DFT results

## orthorhombic K₃TlZn₂Si₂Te₈ (P222)
DFT-HSE06 results
net moment: 0.00 μB per atom

## Cs3ScSi2O6F2 (P-3m1)
G0W0@r2SCAN (with r2SCAN's spin-orbit coupling added) results
calculated least direct gap by G0W0 with spin-orbit coupling: 7.59 eV
calculated excess of the least direct gap over the band gap by G0W0 with spin-orbit coupling: 0.00 eV

## AlHfTaO6 (P21/c)
DFT-HSE06 results
calculated band gap: 5.02 eV

## trigonal MnCrNbO₆ (P312)
DFT-r2SCAN results
density: 5.46 g/cm³
energy above competing phases: 18 meV/atom
cohesive energy: 5.82 eV/atom